First-principles data

amorphous SiO₂ surface bearing 4.1 OH groups per nm², reaction O-H* + Hf(NMe2)4 → O-Hf(NMe2)3* + HNMe2 (Hf(NMe2)4 = tetrakis(dimethylamido)hafnium) at a full inhibitor layer of trimethoxy(propyl)silane (bound by Si(nPr)(OMe)3 + H* → SiC5H13O2* + CH4O; 2.8 per nm²), less one molecule per cell,, 1.45 nm² cell by HSE06-D3(BJ)//r²SCAN+rVV10 (remark: not checked against measurements; one patch of a glass that a learned potential made; the slab has a lower form) => ETS relative to the separated reactants -0.75 eV, Ea from the adsorbed state 0.12 eV, final-state energy with products adsorbed, relative to reactants at infinite separation -1.77 eV, energy of the separated products relative to the separated reactants -1.13 eV
amorphous Al₂O₃ surface bearing 7.2 OH groups per nm², reaction [C4H4N]* + MoO2Cl2 → Cl* + [C4H4N]MoO2Cl at a full inhibitor layer of pyrrole (bound by pyrrole + OH* → C4H4N* + H2O; 2.7 per nm²), less one molecule per cell,, 1.11 nm² cell by HSE06-D3(BJ)//r²SCAN+rVV10 (remark: not checked against measurements; from a constrained structure, not a true saddle; one patch of a glass that a learned potential made; the slab has a lower form) => ETS relative to the separated reactants 0.08 eV, Ea from the adsorbed state 1.30 eV
amorphous HfO₂ surface bearing 6.7 OH groups per nm², reaction O-H* + HfCp2Cl2 → O-Hf(C5H5)Cl2* + CpH (HfCp2Cl2 = dichlorobis(cyclopentadienyl)hafnium) at a full inhibitor layer of bis(dimethylamino)dimethylsilane (bound by SiMe2(NMe2)2 + H* → SiC4H12N* + C2H7N; 1.7 per nm²), less one molecule per cell,, 1.19 nm² cell by optB88-vdW//r²SCAN+rVV10 (remark: not checked against measurements; from a constrained structure, not a true saddle; one patch of a glass that a learned potential made) => ETS relative to the separated reactants 0.71 eV, Ea from the adsorbed state 2.26 eV, change in transition-state energy due to the inhibitor (inhibited − uninhibited, most favorable site on each) 1.44 eV
a-Si₃N₄ with an areal density of 4.3 per nm² for NH₂ and 4.3 per nm² for NH, reaction N-H* + HfCp(NMe2)3 → N-Hf(C5H5)(NMe2)2* + HNMe2 (HfCp(NMe2)3 = (cyclopentadienyl)tris(dimethylamido)hafnium) at a full inhibitor layer of 1,2,4-triazole (bound by triazole + NH2* → C2H2N3* + NH3; 3.4 per nm²), 1.16 nm² cell by ωB97M-V//r²SCAN+rVV10 (remark: not checked against measurements; an unconfirmed saddle; its edge-sharing tetrahedra may be unusually reactive; one patch of a glass that a learned potential made; the slab has a lower form) => ETS relative to the separated reactants -0.36 eV, Ea from the adsorbed state 0.62 eV, change in transition-state energy due to the inhibitor (inhibited − uninhibited, most favorable site on each) 0.18 eV